We ran LAK on C_O in an amorphous-Al₂O₃ stack with TiN(001) electrodes on both sides (2.1 Å from the terminating plane of the electrode at interface 1, local bonding 3 Al + 1 Ti, density per area 8.6×10¹³ cm⁻²) (remark: one site in one model) and found that its Bader electron transfer from the defect to the electrode is -0.86 and its qB(C), the net Bader charge is -2.55 e.
When Ni(111) slab, initially bare, with S surface coverage of 19.2 atoms per square nanometre (lateral cell area of 0.62 nm²) is calculated with r2SCAN+rVV10 (remark: a rebuilt layer, which a real surface needn't reach; its electronic state is in doubt; this method missed its lab check on level shifts), the work function is 5.53 eV and the modification-induced work function change, ΔΦ is 0.59 eV.
When the carbon-nitrogen pair (C(O)–N(O)) in alpha-quartz SiO₂ (charge 0, C1 symmetry, local vibrational mode: the 2nd highest of 2, shared by the defect's C and N, in a phonon gap) is calculated with r²SCAN (remark: its lab check passed, but had no case like this), the harmonic vibrational frequency is 954 cm^-1, the harmonic LVM frequency (defect nitrogen as ¹⁵N instead of ¹⁴N) is 947 cm^-1 and the harmonic frequency with ¹³C substituted for ¹²C at the defect C atom is 942 cm^-1.
When the reaction Zr(N(CH3)2)* + H* → Zr* + HN(CH3)2* on Si-terminated ZrSi2(021) (axes c < a < b) is calculated with r2SCAN+rVV10//rev-vdW-DF2 (remark: the same calculation in rev-vdW-DF2 missed its lab check), the ΔE‡ from the separately adsorbed reactants is 2.26 eV.
We ran PBE0-D3(BJ)//ωB97X-D3(BJ) on the gas-phase dissociative ionization e⁻ + Ta(NtBu)(NH2) → Ta(NtBu) + NH2⁺ + 2 e⁻ (remark: not checked against measurements) and found that its 0 K thermochemical threshold energy is 15.19 eV.
When a neutral Ar atom interacting with a neutral Ga atom in vacuum (b = 0 trajectory on the lowest electronic state found, as a function of relative translational energy) is calculated with scalar-relativistic r2SCAN (remark: not checked against measurements), the distance of closest approach r0 at E = 1000 eV is 0.513 Å and the distance of closest approach r0 at E = 3000 eV is 0.3408 Å.
We ran rev-vdW-DF2 on adsorbed HfF₄ on bare Mo(110) (not dissociated, surface concentration 0.89E14 cm-2) and found that its shortest Hf(adsorbate)-Mo(surface) bond length is 2.81 Å.
We ran r2SCAN + SOC + Boltzmann transport with a constant mean free path on Ba3Cd2As4 (C2/m) (r2SCAN structure, axes b < c < a) (remark: the same calculation in r2SCAN missed its lab check; without dispersion, so weakly bound layers or chains may lie too far apart; its Fermi surface is small, so slight doping could change this greatly; it has a gap, or nearly one, in some functional, so may be no metal; so anisotropic that a polycrystal's value can lie far from the mean) and found that its nH(295 K) from the magnitude of the mean Hall coefficient is 0.0622 ×10²² cm⁻³ and its ratio of Hall mobility to mean free path (in nm) at 295 K is 3.32 cm2/V·s.
We ran HSE06 on r2SCAN geometries on a Zn atom (bonded to 5 O; to 4 O without the defect; 3.39 Å from the defect) at interstitial H (charge -1; as a hydroxyl; nearest metals Zn at 2.5 Å, Ga at 2.6 Å, Zn at 2.6 Å, Zn at 2.6 Å and In at 2.7 Å) in a-In–Ga–Zn–O with cation ratio In:Ga:Zn = 3:1:2 (remark: such values missed their lab check; a learned potential made the glass; it may ionize in a larger cell; metals trap two of the electrons, and in HSE06 such forms are almost never as stable as charge +1; includes a lasting rearrangement of the glass) and found that its C_Q(⁶⁷Zn) is 30.8 MHz.
We ran scalar-relativistic MP2 on a neutral F atom interacting with a neutral Fe atom in vacuum (energies in the center-of-mass system, classical scattering by the repulsive branch of the lowest state identified) (remark: not checked against measurements) and found that its momentum-transport cross section for collisions at 100 eV is 2.17 Å², its momentum-transport cross section for collisions at 300 eV is 1.23 Å², its momentum-transport cross section for collisions at 1000 eV is 0.619 Å² and its momentum-transport cross section for collisions at 3000 eV is 0.277 Å².
When the transition structure for gas-phase silyl-group transfer between WCl₅ and SiHCl₃ to form W(SiCl₃)Cl₄ and HCl (doublet-state reaction) is calculated with ωB97X-V, the length of the developing hydrogen–chlorine bond is 1.53 Å and the Mayer bond order between the bond-forming H and Cl atoms is 0.47.
When monoclinic (P21/c) Hf0.5Zr0.5O2 with uncompensated vacancies on 1.56% of the O sites (clamped to the polar phase's (001) plane at 0% biaxial strain, in its own lowest orientation, one quasi-random Hf16Zr16O63 cell) is calculated with LDA (remark: not checked against measurements), the mean static dielectric constant at fixed strain is 18.5, the ε⊥ at constant strain (long axis ∥ film normal, twofold axis in the film plane) is 15.2, the mean optical dielectric constant is 5.38, the lowest principal low-frequency permittivity at constant strain, electronic plus ionic is 14.9, the middle principal static relative permittivity at fixed strain is 19.6 and the highest principal static relative permittivity at constant strain is 21.0.